Compound; Case; Theory; Ge-F distance at the transition state (a bond that the reaction forms) [Å]; Fluorine–carbon separation in the transition state for the bond that breaks [angstrom]; Lower limit on the imaginary-mode frequency νi at the saddle point [cm⁻¹]
H-Ge(110) surface with each top Ge atom singly terminated; etch step (*Ge)(*GeH)2Ge• + CHF3(g) → (*Ge)(*GeH)2GeF + CHF2(g) (the dangling bond taking F from CHF3), lateral cell size: 1.36 nm²; r²SCAN+rVV10; 2.05; 1.82; 599